Computed values

- amorphous TiO2 with 4.1 OH per nm², bis(ethylcyclopentadienyl)ruthenium adsorbed on a full inhibitor layer of aniline (bound by aniline + OH* → C6H6N* + H2O; 2.7 per nm²), less one molecule per cell,, 1.46 nm² cell, gas at 10 Pa: transition-state theory on optB88-vdW//r²SCAN+rVV10 (remark: not checked against measurements; one patch of a glass that a learned potential made; with estimated vibrations) log10(θ) at adsorption-desorption equilibrium for the intact molecule, 250 °C, reactions ignored -1.7